Calculated properties

- Rb₂CaThSe₄ [P2/m, no. 10], neutral missing selenium atom (next to 1 Ca and 2 Th), 32-atom supercell, elemental reference states: PET-OMat-S (machine-learned potential) formation enthalpy 4.56 eV
- ScLiHfSe₄ [Imma, no. 74]: r2SCAN enthalpy of formation -1.72 eV/atom
- Mg₂Pb₃S₄Se [C2/m, no. 12], neutral missing lead atom (next to 3 S and 3 Se), 30-atom supercell, elemental reference states: r2SCAN formation enthalpy 2.04 eV
- FrCdP [P4/nmm, no. 129]: BEEF-vdW atomic volume 33.6 Å³/atom
- RbNa2TaSe4 [I-42m], As substituting for Se, 1 in 16: PBEsol mean distance between the dopant and the closest atom 2.449 Å
- LuBiO₂ [R-3m, no. 166]: vdW-DF-cx electronic density of states near the Fermi level (within about 0.2 eV) 0.124 states/eV per atom, G_Hill 39.70 GPa, Hill Young's modulus E_H 106.8 GPa, C11 190.6 GPa, C12 75.66 GPa, C13 61.04 GPa
- CsRb2OsO4 [I-4m2], Rh substituting for Os, 1 in 4: HISS total magnetic moment per cell 5 μB, largest on-site spin moment 1.625 μB
- GdCuOSe [P4/nmm], I substituting for Se, 1 in 8: vdW-DF2 calculated largest energy gap near the Fermi level 1.041 eV, calculated HOMO-LUMO gap 0.000 eV
- Nb6VAl [Pm-3], Mo substituting for V, 1 in 4: HSE06 energy of substitution -0.15 eV
- CoI₃ [C2/m, no. 12], neutral missing iodine atom (site 1 of 2), calculated in a cell of 32 atoms: DD-r²SCANH total magnetic moment per cell 3 μB
- SrCu [R-3m, no. 166]: PBEsol atomic volume 29.9 Å³/atom
- InGa₂Al₅N₈ [P3m1, no. 156], neutral antisite gallium on the indium sublattice, 64-atom supercell, elemental reference states: PBEsol+D3 (remark: doubtful: it includes the strain energy of another functional's geometry) formation enthalpy -1.95 eV